According to MACE-MPA-0 (machine-learned potential), Al2CuIr [Fm-3m] (remark: without LO-TO splitting) has a highest zone-center phonon of 306 cm-1. According to PBEsol, GaNiPt2 [P4/mmm] (shear strain of +2.25% between the [001] and [100] directions) (remark: without LO-TO splitting) has a highest zone-center phonon of 238 cm-1. According to r²SCAN, AlGa3Ca2 [Cm] (remark: without LO-TO splitting) has a highest zone-center phonon of 291 cm-1. At the PBEsol level, Al2In3SbAs4 [R3m] (remark: without LO-TO splitting) shows a highest zone-center phonon of 347 cm-1.